Calculated properties

Crystal  Case  Method  Remark  Result
N(CH3)3 on the Al-terminated (110) surface of Al3Ta  -  RPBE//rev-vdW-DF2  the same calculation in rev-vdW-DF2 missed its lab check  adsorption energy E_ads (negative = bound) -0.29 eV; formation energy taking CH4(g), NH3(g) and H2(g) as reference states 2.88 eV
InGaZnO4 (space group R3m) doped with 3.1×10²¹ cm⁻³ La on 25% of the Zn sites  crystalline, separate Ga and Zn layers, periodic dopants (q = 0), undoped r2SCAN cell, w/o SOC  DFT (r2SCAN)  not checked against measurements  Fermi level relative to the conduction band minimum 1.855 eV